Computed values

## wurtzite AlN (No. 186), calcium-magnesium pair (Ca_Al–Mg_Al), charge -1, spin 1/2, about Cs symmetry, nucleus: Al with 4 N at 1.86 to 1.89 Å, 1.86 Å from the atom with the most spin, mean of 2 alike
PBEsol on HSE06 geometries results
remark: the isotropic part lacks core polarization
²⁷Al Fermi contact coupling A_iso: -21.4 MHz
²⁷Al dipolar hyperfine coupling b (A∥ = a_iso + 2b): 0.70 MHz

## α-Al2O3, hafnium-zinc pair (Hf_Al–Zn_Al), charge -1, spin 1/2, about C1 symmetry, nucleus: Al with 6 O at 1.81 to 2.00 Å, 3.27 Å from the atom with the most spin
HSE results
remark: the isotropic part lacks core polarization
²⁷Al Fermi contact coupling A_iso: 13.6 MHz
²⁷Al dipolar hyperfine coupling b (A∥ = a_iso + 2b): 0.69 MHz